Computed values

Task: estimate the r2SCAN result for tetragonal Ir4La2GeAs3 (P-4m2, #115).
Answer: electronic density of states near the Fermi level (within about 0.4 eV) 0.502 states/eV per atom

Task: estimate the PBEsol result for trigonal strontium titanium aluminum oxide Sr3TiAl2O9 (P-3m1, #164) (remark: doubtful: the average over energy may be far from the value at the Fermi level itself, and can even change the other way).
Answer: electronic density of states near the Fermi level (within about 0.4 eV) 0.556 states/eV per atom

Q: What does r2SCAN+SOC give for the V_{Si}^{0} defect (next to 4 Ir and 5 Ni) in orthorhombic iridium nickel silicide IrNi3Si2 (Pmc21, #26) (supercell size: 24 atoms)?
A: The electronic density of states near the Fermi level (within about 0.4 eV) is 0.605 states/eV per atom.

Task: estimate the r2SCAN result for the Cu_{Ni} defect in hcp Ni (1-in-36 replacement).
Answer: electronic density of states near the Fermi level (within about 0.4 eV) 1.386 states/eV per atom, spin polarization around the Fermi energy -77.78 %, total spin moment per cell 23.37 Bohr magnetons and maximum site-projected spin moment 0.726 Bohr magnetons

Q: What does PBEsol give for the Ta_{Nb} defect (8-fold site) in tetragonal intermetallic Ti2Nb5Mo (I4/mmm, #139) (doped with 4% tantalum)?
A: The electronic density of states near the Fermi level (within about 0.4 eV) is 1.445 states/eV per atom.

Task: estimate the MS1 result for the Pb_{Al} defect in rhombohedral copper aluminum selenide CuAlSe2 (R3m, #160) (1-in-7 replacement).
Answer: electronic density of states near the Fermi level (within about 0.4 eV) 0.167 states/eV per atom

Q: What does TM give for cubic intermetallic Pt7Ag (Fm-3m, #225)?
A: The electronic density of states near the Fermi level (within about 0.4 eV) is 1.179 states/eV per atom.

Task: estimate the BEEF-vdW result for cubic intermetallic RuCu3Al8 (Pm-3m, #221).
Answer: electronic density of states near the Fermi level (within about 0.4 eV) 0.424 states/eV per atom